solid Zn(tmeda)ICl, molecular crystal, space group C2/c, 4 formula units per primitive cell by rev-vdW-DF2 -> mean r(Zn–Cl) 2.240 Å, mean r(Zn–I) 2.558 Å, mean r(Zn–N) 2.116 Å, minimum intermolecular Cl–H distance 2.63 Å, shortest intermolecular H···H distance 2.15 Å, minimum intermolecular C–H distance 2.74 Å